First-principles data

| Formula | Case | Theory | Remark | Result |
|---|---|---|---|---|
| wurtzite GaN | Mn substitutional on Ga complexed with a native N interstitial, charge +1, spin 2, about Cs symmetry | DD-PBE0 on HSE06 geometries | a state with opposed spins is lower; not HSE06's ground state | total spin population on the Ga atoms 0.14 electrons; total spin population on the Mn atoms 3.08 electrons; total spin population on the N atoms 0.79 electrons |
| beta-Ga2O3 | Li substitutional on Ga complexed with an O vacancy, charge +2, spin 1, on the Ga site with 4 O at a mean 1.84 Å and the O site with 3 Ga at a mean 1.91 Å, about Cs symmetry | r²SCAN on HSE06 geometries | - | total spin population on the Ga atoms -0.05 electrons; total spin population on the Li atoms -0.01 electrons; total spin population on the O atoms 2.06 electrons |